Calculated properties

r²SCAN+rVV10 gives CrXeF6 in P2_1/c a density of 3.79 g/cm³, an energy above competing phases of 3 meV/atom and a cohesive energy of 3.10 eV/atom.
DFT-r2SCAN predicts that ScVGe in P4/nmm (remark: the magnetic order is undecided) has a largest atomic moment of 0.24 μB, a magnetisation of 0.14 T, a size of the spin polarisation at Fermi level of 36 % and a lead of parallel spins over the best other order of 2.4 meV per magnetic atom.